DFT results

crystal; symmetry; case; functional; strain energy [meV/atom]; average in-plane normal stress (+ tensile, − compressive) [GPa]
WSeTe; P-6m2, No. 187; +0.75% biaxial strain in the (0001) plane; MACE-MPA-0+D3(BJ) (machine-learned potential); 1.317; 1.271